Simulation summary

cubic TiMnIrGe (space group F-43m, No. 216), neutral Ge antisite on the Ir site (Ge_{Ir}), 32-site supercell, all Δμ = 0 relative to the elemental phases | PET-OMat-S (machine-learned potential) | formation energy 3.04 eV
orthorhombic Ti2Mo3Si3 (space group Ibam, No. 72), (100) slab, film 9.6 angstroms in thickness | r2SCAN+D3(BJ) | theoretical energy gap 0.00 eV
BaZnBiSb (space group C2/m), neutral C interstitial, 32-atom cell | HSE03 | DOS near EF (about ±0.4 eV) 0.189 states/eV per atom
orthorhombic copper germanate, Sb at the Cu position (Sb_{Cu}), substitution level 1/8 | HSE06+D3(BJ) (remark: not the ground state; doubtful: it includes the strain energy of another functional's geometry) | ΔE_sub 1.20 eV
K2AgVCl6 (space group P-3m1), neutral Cl vacancy, 30-atom cell | r²SCAN (remark: doubtful: the cells may be in different spin or electronic states, so their differences needn't come from the stated change) | DOS near EF (about ±0.4 eV) 0.177 states/eV per atom | spin polarization around the Fermi energy 100 % | maximum spin magnetic moment on a single atom 2.189 Bohr magnetons
monoclinic Mg6ZnAl (space group C2/m, No. 12) | r²SCAN | DOS near EF (about ±0.4 eV) 0.344 states/eV per atom
orthorhombic In2AlGa5Sb2As6 (space group Fmm2, No. 42) | LDA (remark: doubtful: it includes the strain energy of another functional's geometry) | formation energy per atom -0.24 eV per atom
IrCoAl2, (110) film, thickness ≈ 10 Å | PBEsol | DOS near EF (about ±0.2 eV) 0.468 states/eV per atom | maximum spin magnetic moment on a single atom 0.000 Bohr magnetons
tetragonal NbAu4 (space group I4/m, No. 87) | PET-OMat-S (machine-learned potential) | shear modulus (VRH average) 32.15 GPa | polycrystalline Young's modulus (Hill) 89.94 GPa | C11 176.2 GPa | C12 128.2 GPa | C13 137.6 GPa | C33 174.8 GPa
Nb3Au (space group Pm-3n), Rh substituting for Au, 1 in 8 | BEEF-vdW | DOS near EF (about ±0.4 eV) 1.149 states/eV per atom
monoclinic Y4CoPd (space group C2/c, No. 15), (001) slab, film 10.2 angstroms in thickness | r2SCAN+rVV10 | DOS near EF (about ±0.2 eV) 1.008 states/eV per atom
orthorhombic Ca2ZnO3 (space group Immm, No. 71), (010) slab, film 14.0 angstroms in thickness | HSE06 | VBM depth below vacuum 5.04 eV